## triclinic Al6 Co6 Li6 Nb4 Ta1 V1 in P1
DFT (r2SCAN) results
ΔHf: -0.1 eV/atom

## Ga2TeS in C2/m, sheet, 2 layers
DFT (LDA) results
remark: doubtful: the result may have an error that comes from the set-up or the analysis
average electron effective mass: 0.20 m0

## tetragonal Co1 Rh1 Ti4 in P4/mmm
SevenNet-l3i5 (machine-learned potential) results
ΔHf: -0.5 eV/atom

## monoclinic Pd2 Pt4 V1 in C2/m, neutral Pd_{Pt} (next to 4 Pd, 6 Pt and 2 V), 28-atom host supercell, chemical potentials taken from the elemental phases
DFT (PBEsol) results
energy of formation: 0.1 eV

## α-BaHfP2O8, Ge_{P}, substituted fraction x = 1/6
MS-B86bl results
calculated width of the largest electronic gap close to EF: 4.680 eV
calculated occupied-unoccupied gap: 0.697 eV

## orthorhombic Co1 Fe2 Mn3 in Cmm2
DFT (r2SCAN) results
remark: doubtful: it relaxed to a cell whose proportions differ from the given one's by over 8%
total magnetic moment per atom: 3.0 μB per atom

## orthorhombic Al2 Cu4 Ni1 Ti1 in Pmmm, neutral Ni_{Ti}, 32-atom host supercell, chemical potentials taken from the elemental phases
DFT (PBEsol) results
energy of formation: 0.1 eV

## orthorhombic Cu2 O3 Si1 in Cmc21, (1 1 0) slab, slab thickness = 4.7 Å
DFT (LDA) results
remark: doubtful: it includes the strain energy of another functional's geometry
E_surf: 0.7 J/m2

## Br6 K2 V1, (111) slab, thickness ≈ 12 Å, indices referred to the ordered cell, Cs substituted for the outermost K
DFT (PBEsol) results
total magnetic moment per atom: 0.1 μB per atom

## Ta2Nb2Ru in I4/mmm, Ti substituting for Ta, 1 in 10
DFT (r2SCAN) results
substitution energy: -0.3 eV

## Cu2InAlS4 in Fmm2
revM06 results
median ħω of optical transitions: 8.904 eV

## orthorhombic Bi1 Ca2 Na3 O6 in Fddd, neutral Ca_{i}, 24-atom host supercell, chemical potentials taken from the elemental phases
DFT (r2SCAN) results
remark: doubtful
energy of formation: -2.1 eV

## triclinic As1 Ge8 P7 Ru2 in P1, short dopant–dopant distance
hybrid DFT (HSE06) results
calculated width of the largest electronic gap close to EF: 1.891 eV
calculated occupied-unoccupied gap: 1.891 eV

## BeZnS2, (010) film, about 7 Å thick ({110} on the underlying cubic axes), with Se for the outermost S
DFT (r2SCAN) results
CBM depth below vacuum: 3.0 eV

## Cs2CaClI3 in Immm, (010) surface, 15.1 Å film
HSEsol results
calculated smallest direct gap: 4.585 eV

## ZrMoHfTaC2N2 in C2/m
optPBE-vdW results
remark: doubtful: it includes the strain energy of another functional's geometry
ΔHf: -1.0 eV/atom